DFT results

One N2 molecule in amorphous TiO2 (at one cell's lowest site, centred 2.07 Å from the nearest atom of the undisturbed glass, closest contact N to Ti 2.43 Å, at rest) was studied in r2SCAN+rVV10 (remark: a learned potential made the glass), where its overall charge on the molecule by Bader partitioning equals -0.08 e, its molecular bond length equals 1.112 Å, its maximum displacement d_max of any glass atom equals 0.44 Å and its E_strain (glass) equals 0.54 eV.
Within r2SCAN+rVV10, one NO molecule in bond-switching model of amorphous SiO2 at normal density (at one cell's bottleneck, in a ring of 7 Si and 7 O atoms, centred 2.3 Å from the nearest atom of the undisturbed glass, closest contact N to O 2.52 Å, at the transition state) (remark: the glass is a bond-switching model; the search can miss sites where the gas takes an electron or reacts) is found to have an overall charge on the molecule by Bader partitioning of -0.06 e, a molecular spin moment ratio μ_mol/μ_free of 0.97, a molecular bond length of 1.170 Å, a maximum displacement d_max of any glass atom of 0.26 Å and an E_strain (glass) of 0.31 eV.